Calculated properties

[HSE06+BSE] CH3N3O2Se (P-1), at 2 GPa: binding energy of the first direct exciton = 2.808 eV, EX (lowest bright state) = 3.449 eV
[ωB97X] La3Ag3Sb4 (I-43d): calculated energy gap = 4.3 eV
[HSE06+BSE] Sr3Al3Si2SbO14 (P321), +1.5% biaxial strain in the (0001) plane: binding energy of the first direct exciton = 1.046 eV, EX (lowest bright state) = 4.891 eV, real part of the complex refractive index at 589 nm with excitonic effects = 1.788
[PET-OMat-S (machine-learned potential)] Ca2MgAu4Ga3 (P-4m2): heat of formation = -0.6 eV per atom
[DFT (r2SCAN)] Pb3ZnTe4 (R-3m), on the lattice of Pb3CdTe4: calculated energy gap = 0.2 eV
[hybrid DFT (HSE06)] Ga2ZrO5 (Cmcm): energy at which optical absorption first reaches 10 per micrometre = 6.204 eV, R at 589 nm = 9.855 %, index of refraction at 589 nm = 1.915, extinction coefficient κ (λ = 589 nm) = 0.000, index of refraction at 193 nm = 2.593, extinction coefficient κ (λ = 193 nm) = 0.219
[r²SCAN+D3(BJ)] carbon dioxide-III (Cmce), at 2 GPa: orientationally averaged effective hole mass (harmonic average) = 2.383 m0
[DFT (r2SCAN)] Ba2CaF6 (I4/mmm) (remark: doubtful): orientationally averaged effective hole mass (harmonic average) = 6.823 m0
[hybrid DFT (HSE06)] KHCl2 (R-3m), on the lattice of KHBr2: calculated direct gap Eg,dir = 6.249 eV, Hill shear modulus = 2.72 GPa, E_VRH = 6.52 GPa, elastic stiffness c11 = 6.43 GPa, elastic stiffness c12 = 1.50 GPa, elastic stiffness c13 = 0.96 GPa
[hybrid DFT (HSE06)] PdZnC4N4 (P42/mcm), at 3 GPa: calculated energy gap = 5.4 eV
[DFT (PBEsol)] ZnHF (Pmn21), on the lattice of MgHF: orientationally averaged effective hole mass (harmonic average) = 0.564 m0, optical transition energy (median) = 5.287 eV
[hybrid DFT (HSE06)] AgH2OCl (Pmma), +2% biaxial strain in the (001) plane, other dimensions held: energy at which optical absorption first reaches 10 per micrometre = 5.082 eV, R at 589 nm = 7.724 %, index of refraction at 589 nm = 1.770, extinction coefficient κ (λ = 589 nm) = 0.000, index of refraction at 193 nm = 1.885, extinction coefficient κ (λ = 193 nm) = 0.470